Q: What does TASK give for a neutral missing I atom (V_I) in Ra2AsI (No. 166) (supercell of 28 atoms) (remark: doubtful)?
A: The theoretical width of the largest electronic gap close to E_F is 1.599 eV.

Q: What does HSE12s give for C40 tungsten disilicide?
A: The theoretical width of the largest electronic gap close to E_F is 0.371 eV and the theoretical energy separation between the highest filled and lowest empty states is 0.371 eV.
As measured, WSi2 (hexagonal, P6222) has a band gap of 0.4 eV (film, from temperature dependence of resistivity, resistivity versus temperature).

Task: estimate the PBEsol0 result for a neutral missing Se atom (V_Se) in Al2BaS2Se2 (No. 66) (supercell of 42 atoms).
Answer: theoretical width of the largest electronic gap close to E_F 3.751 eV and theoretical energy separation between the highest filled and lowest empty states 3.751 eV

Task: estimate the HSE06 result for AlVO4 (P2/c).
Answer: theoretical width of the largest electronic gap close to E_F 2.917 eV and theoretical energy separation between the highest filled and lowest empty states 2.917 eV

Task: estimate the GW (G0W0@r²SCAN) result for B at the C position (B_C) in PbCO2Cl (No. 12) (1 in every 8 substituted).
Answer: theoretical width of the largest electronic gap close to E_F 2.893 eV and theoretical energy separation between the highest filled and lowest empty states 2.893 eV

Task: estimate the HSE06+D3(BJ) result for Y2I3 (C2/m).
Answer: theoretical width of the largest electronic gap close to E_F 0.942 eV and theoretical energy separation between the highest filled and lowest empty states 0.942 eV

Task: estimate the HSE06 result for a neutral missing O atom (V_O) (site 4 of 4) in TiYSi2O7 (No. 5) (supercell of 33 atoms).
Answer: theoretical width of the largest electronic gap close to E_F 3.030 eV, theoretical energy separation between the highest filled and lowest empty states 3.030 eV, cell spin magnetic moment 3 Bohr magnetons and maximum local spin moment 0.783 Bohr magnetons

Task: estimate the LDA result for Zn18Mg3S9PTe11 (No. 8).
Answer: theoretical width of the largest electronic gap close to E_F 0.898 eV and theoretical energy separation between the highest filled and lowest empty states 0.000 eV

Q: What does HSE06 give for MoOCl3 (P21/c)?
A: The theoretical width of the largest electronic gap close to E_F is 2.588 eV, the theoretical energy separation between the highest filled and lowest empty states is 2.588 eV and the maximum local spin moment is 0.469 Bohr magnetons.

Task: estimate the HSE06 result for a neutral missing Al atom (V_Al) (next to 4 P) in Al3InP2As2 (No. 115) (supercell of 32 atoms) (remark: doubtful: the moment doesn't fit the electron count, so bands are partly filled on this k-mesh).
Answer: theoretical width of the largest electronic gap close to E_F 1.497 eV, theoretical energy separation between the highest filled and lowest empty states 0.000 eV, cell spin magnetic moment 0.500 Bohr magnetons and maximum local spin moment 0.097 Bohr magnetons

Q: What does HSE06 give for a neutral Sn vacancy in TiSn3S7Se (R3m) (24-atom cell)?
A: The theoretical width of the largest electronic gap close to E_F is 1.615 eV and the theoretical energy separation between the highest filled and lowest empty states is 1.615 eV.

Q: What does PBEsol give for GaAuMg2Se4 (No. 121)?
A: The theoretical width of the largest electronic gap close to E_F is 0.806 eV and the theoretical energy separation between the highest filled and lowest empty states is 0.806 eV.